At the r2SCAN level, an antimony-on-boron substitution in c-BN (defect charge of +2) shows an on-site force constant of Sb (in any direction) of 55.3 eV/Å².
At the r2SCAN level, Sb on B's site in cubic BAs in F-43m (neutral) (remark: rough, as its electronic state depends on the k-points; rough, as an atom is too loosely held to be harmonic) shows an on-site force constant of Sb (softest direction) of 14.6 eV/Å², an on-site force constant of Sb (intermediate direction) of 16.8 eV/Å² and an on-site force constant of Sb (stiffest direction) of 16.8 eV/Å².